{"compound": "ordered GaP0.8As0.2 (100) surface", "space_group": "Imm2", "system": "7.9 Å film", "method": "HSE06@PBE", "calculated electronic band gap [eV]": 1.91, "measured": "bulk GaP0.8As0.2 (alloy, F-43m): band gap = 2.06 eV (polycrystal, indirect, photovoltaic and luminescence)"}